Calculated properties

formula, theory, remark, "forward barrier Ea,fwd, referenced to the adsorbed reactant [eV]"
"H-transfer step from adsorbed CH3CH to the Ru(10-15) surface, CH3CH* → CH3C* + H*", r²SCAN+rVV10//rev-vdW-DF2, the same calculation in rev-vdW-DF2 missed its lab check, 0.26